Calculated properties

Task: estimate the r2SCAN+rVV10 result for FeIrSb4C6O6F26 (P1).
Answer: incompressibility 12 GPa

Q: What does DFT (r2SCAN) give for Fe7Al (P4/mmm, tetragonal)?
A: The incompressibility is 166 GPa.

Q: What does DFT (r2SCAN) give for Ca9Si5 (P6_3/m, hexagonal)?
A: The incompressibility is 42 GPa.

Task: estimate the r2SCAN+U+rVV10 result for Ni2SbAsO6 (P-1, triclinic).
Answer: incompressibility 130 GPa

Q: What does r2SCAN+rVV10 give for ordered MgTe0.75Se0.25 (Pmm2, orthorhombic)?
A: The incompressibility is 41 GPa.

Q: What does DFT (r2SCAN) give for Bi2TiO5 (Cmc2_1, orthorhombic)?
A: The incompressibility is 39 GPa.

Task: estimate the r2SCAN+D4 result for BiSe2 (C2/m, monoclinic).
Answer: incompressibility 29 GPa

Task: estimate the DFT (r2SCAN) result for Hf2Mn3Ir (R-3m, rhombohedral).
Answer: incompressibility 140 GPa